Calculations on A15 V3Sn in Pm-3n (-1.5% uniaxial strain along [110]) with DFT-r2SCAN (remark: without LO-TO splitting) yield a maximum zone-center phonon frequency (no LO-TO splitting) of 269 1/cm.

With DFT-r2SCAN, we obtain for half-Heusler HfCoBi in F-43m a bulk modulus K of 137 GPa.

With DFT-PBEsol, we obtain for Ge2Ni2Sc in I4/mmm, tetragonal a frequency of the lowest Γ-point optical mode (negative values denote imaginary frequencies) of 96.09 1/cm, a ρph(300 K) in the ab plane of 33.52 micro-ohm cm, a ρph(300 K) along c of 17.83 micro-ohm cm, an electron-phonon coupling constant λ of 0.493 and an electron mean free path (EMFP) at 300 K of 4.354 nm.

Calculations on GaIn2BP4 in Pm with DFT-r2SCAN yield a lattice constant a of 5.484 Å, a unit-cell parameter b of 3.805 Å, a unit cell dimension c of 7.761 Å, a density of 4.451 g cm⁻³, a mean nearest-neighbour distance of 2.226 Å and a conventional unit cell angle β of 90.03 degrees.

With AM05, we obtain for CaTe6Zn5 in P-31m, trigonal an atomic volume of 24.7 Å3/atom.

With WC, we obtain for LaSb2Sc2Y in Imma, orthorhombic a D(E) averaged from about 0.4 eV below to about 0.4 eV above EF of 1.085 states/eV per atom.

Calculations on Ru2Al3 in I4/mmm with rev-vdW-DF2 yield an atomic volume of 13.7 Å3/atom.

Calculations on ordered In0.2Ga0.4Al0.4N in Cm, monoclinic with DFT-PBEsol yield an atomic volume of 11.7 Å3/atom.

With DFT-PBEsol, we obtain for CGe3 in R3m, rhombohedral (-2.25% uniaxial strain parallel to [11-20]) an average electron speed at the Fermi level of 4.382 10⁵ m/s, an orientationally averaged unscreened plasma frequency of 2.993 eV, a ⟨ρλ⟩ (orientational average) of 32.20 10⁻¹⁶ Ω m², a strain energy Es of 3.077 meV/atom and an axial stress under uniaxial loading (tensile positive) of -2.528 GPa.

Calculations on ordered SnSSe0.5Te0.5 in P3m1, trigonal with LDA (VWN) yield a calculated VBM–CBM gap of 0.00 eV.

With MACE-MPA-0 (machine-learned potential), we obtain for ordered Mg0.5Hg0.5SnP2 in I-4, tetragonal (+1.6% uniaxial strain parallel to [001]) (remark: without LO-TO splitting) a maximum zone-center phonon frequency (no LO-TO splitting) of 346 1/cm.

With DFT-r2SCAN, we obtain for NbNiSn in F-43m, cubic (pressure: 4.5 GPa) a calculated VBM–CBM gap of 0.00 eV.

Calculations on CsZn4P2As in P4/mmm with DFT-PBEsol (remark: doubtful: differences from other cells or methods may come from unequal k-meshes, smearings or other settings) yield an elastic modulus C11 of 99.55 GPa, an elastic modulus C12 of 18.94 GPa and an elastic modulus C13 of 23.71 GPa.

Calculations on BrClCuLi4P in Imm2, orthorhombic with DFT-PBEsol yield a formation energy from the elements of -0.99 eV/atom.

With TM, we obtain for Ti2NbC2 in C2/c a D(E) averaged from about 0.2 eV below to about 0.2 eV above EF of 0.490 states/eV per atom.

Calculations on Au2SrZn2 in I4/mmm, tetragonal with DFT-PBEsol yield a frequency of the lowest Γ-point optical mode (negative values denote imaginary frequencies) of 59.76 1/cm, a ρph(300 K) in the ab plane of 11.88 micro-ohm cm, a ρph(300 K) along c of 21.25 micro-ohm cm, an electron-phonon coupling constant λ of 0.403 and an electron mean free path (EMFP) at 300 K of 9.707 nm.

With PET-OMat-S (machine-learned potential), we obtain for Ag4P2Sr in R-3m, rhombohedral (remark: without LO-TO splitting) a maximum zone-center phonon frequency (no LO-TO splitting) of 223 1/cm.

Calculations on 3R-MoSSe in R3m, rhombohedral (-1.5% (0001) biaxial strain) with r2SCAN+D3(BJ) yield a calculated smallest valence-to-conduction band gap at the same k-point of 1.855 eV.

Calculations on SnZrI5Cl in P1 with PET-OMAD-S (machine-learned potential) yield an atomic volume of 37.4 Å3/atom.

Calculations on Sb4Se3 in R-3m, rhombohedral (-1% uniaxial strain parallel to [1-100]) with rVV10 yield an atomic volume of 29.6 Å3/atom.

With DFT (LDA), we obtain for MnPd2Pt in P4/mmm, tetragonal an atomic volume of 13.9 Å3/atom.

Calculations on AlCuNbRu in F-43m, cubic with TPSS yield a D(E) averaged from about 0.2 eV below to about 0.2 eV above EF of 0.932 states/eV per atom and an average electron speed at the Fermi level of 2.557 10⁵ m/s.

With r2SCANh, we obtain for CdKSb in P6_3/mmc, hexagonal a calculated VBM–CBM gap of 0.94 eV.

With OFR2, we obtain for Ir2MgSn2 in P-3m1, trigonal (+1.5% (11-20) biaxial strain) a D(E) averaged from about 0.2 eV below to about 0.2 eV above EF of 0.390 states/eV per atom, a strain energy Es of 5.123 meV/atom and an average in-plane normal stress (+ tensile, − compressive) of 3.285 GPa.